Calculated properties

Y2ZnAl (P4/mmm), (110) surface, 7.5 Å film / HSE12+SOC (remark: doubtful: it includes the strain energy of another functional's geometry) / surface energy γ: 1.22 J m-2
hexagonal SrPt₃Si₂ (strontium platinum silicide) (P6₃/mmc, No. 194), (101̄0) surface, slab thickness = 10.9 Å / PBEsol / surface energy γ: 1.70 J m-2
CaNi4Ge6 (I-42m), (001) surface, 4.4 Å film / PBEsol / surface energy γ: 1.14 J m-2
NbPt2 (Immm), (110) surface, 11.4 Å film / r2SCAN+SOC (remark: doubtful: it includes the strain energy of another functional's geometry) / surface energy γ: 2.02 J m-2